Computed values

Formula  Space group  Case  Theory  Remark  Result  measured
C30H18  #14  -  SCC-DFTB+LJ (tight binding)  -  computed smallest direct gap 3.088 eV  -
CaN6  #70  biaxially strained by -1.2% in the (100) plane  vdW-DF-cx  -  computed smallest direct gap 3.482 eV  -
CdHgS2  #160  -  DFT (r2SCAN)  -  computed smallest direct gap 0.511 eV  -
tetragonal BaTiO3  #99  [110] axis strained uniaxially by +1.2%  GW (G0W0@PBE)  -  computed smallest direct gap 3.522 eV  unstrained BaTiO3 (P4mm): smallest direct gap 3.05 eV (298 K, optical absorption)
Ca2Nb2O7  #12  biaxially strained by +2% in the (001) plane  hybrid DFT (HSE06)  -  computed smallest direct gap 5.817 eV  -
Ba2TlSbO6  #225  biaxially strained by -4.5% in the (001) plane  r2SCANh  -  computed smallest direct gap 1.549 eV  -
cubic perovskite RbCaH3  -  biaxially strained by +1.6% in the (001) plane  HSE03  -  computed smallest direct gap 4.210 eV; energy relative to the unstrained cell 2.072 meV/atom; mean in-plane stress, positive in tension 0.905 GPa  -
C2N4O4Se3  #15  with the lattice vectors of C2N4O4S3  HSE06+D3  -  computed smallest direct gap 1.965 eV; hole mass (harmonic mean over directions) 3.449 m_e  -
K2PtI3Br  #38  -  SCAN  -  computed smallest direct gap 1.482 eV  -
Na2H4AlO4Cl  #129  -  hybrid DFT (HSE06)  -  computed smallest direct gap 6.443 eV  -
Hg3ZnS2Se2  #35  [100] axis strained uniaxially by -2%  r2SCANh  -  computed smallest direct gap 0.559 eV  -
PbSiN2  #122  -  hybrid DFT (HSE06)  -  computed smallest direct gap 1.607 eV  -
HfW2Se8  #164  -  rev-vdW-DF2  -  computed smallest direct gap 0.487 eV  -
SrLa2SnO6  #146  -  hybrid DFT (HSE06)  -  computed smallest direct gap 5.457 eV  -
HfSnS2Se2  #10  -  HSE06+D3(BJ)  doubtful  computed smallest direct gap 1.493 eV  -
Al5B2P2As5  #160  biaxially strained by +3% in the (0001) plane  hybrid DFT (HSE06)  -  computed smallest direct gap 0.950 eV  -